Calculated properties

| formula | functional | remark | thermodynamic threshold (T = 0 K) [eV] |
|---|---|---|---|
| gas-phase dissociative ionization e⁻ + Hf(MeCp)2Me(OMe) → Hf(MeCp)Me(OMe) + MeCp⁺ + 2 e⁻ | B2GP-PLYP-D3(BJ)//ωB97X-D3(BJ) | not checked against measurements; a ground state's spin is unsure | 12.15 |
| gas-phase dissociative electron attachment e⁻ + Hf(MeCp)2 → Hf(MeCp)⁻ + MeCp | r²SCAN-D4//ωB97X-D3(BJ) | not checked against measurements; a ground state's spin is unsure | 4.02 |